Calculated properties

When N in place of O at the 180° domain wall on (010) in polar orthorhombic (Pca21) HfO2 (with the tetragonal pattern reversed and the polar layers in register, which is locally Pbca, at +1% biaxial strain across the polar axis, charge -1, defect at (0.25, 0.75, 0.25) of the non-polar parent's cell, 3-fold O site, one defect per 53 Å² of wall, wall moving with oxygen crossing the cation plane) is calculated with r²SCAN on r²SCAN+rVV10 geometries (remark: not checked against measurements), the pristine-wall migration barrier for the same area of wall is 0.898 eV. When F in place of O at the 180° domain wall on (010) in polar orthorhombic (Pca21) HfO2 (with the tetragonal pattern kept and the polar layers in register, charge +1, defect at (0.25, 0.25, 0.25) of the non-polar parent's cell, 4-fold O site, one defect per 53 Å² of wall, wall moving with oxygen staying in its cation tetrahedron) is calculated with r²SCAN on r²SCAN+rVV10 geometries (remark: not checked against measurements), the pristine-wall migration barrier for the same area of wall is 0.282 eV. When (Y_Hf, V_O) defect pair at the 180° domain wall parallel to (100) in the polar orthorhombic Pca2₁ phase of HfO₂ (same tetragonal distortion in both domains, no polar-layer offset, q = +1, complex at nonpolar parent coordinates (0, 0, 0) and (0.25, -0.25, 0.25), 3-coordinate O site, 51 Å² of DW per complex, DW motion without O leaving its cation tetrahedron) is calculated with HSE06 on r²SCAN+rVV10 geometries (remark: not checked against measurements; depends on the cell's width), the pristine-wall migration barrier for the same area of wall is 0.337 eV. We ran r²SCAN on r²SCAN+rVV10 geometries on the Fe_Ti–V_O defect complex at the 180° (100) domain wall in tetragonal BaTiO₃ (a and b lattice-matched to SrTiO₃, defect complex of charge +1 at fractional coordinates (0.5, 0.5, 0.5) and (0.5, 0.5, 0) of the nonpolar parent phase, one per 65 Å² of wall, flat-wall motion imposed) (remark: not checked against measurements) and found that its pristine-wall migration barrier for the same area of wall is 0.312 eV.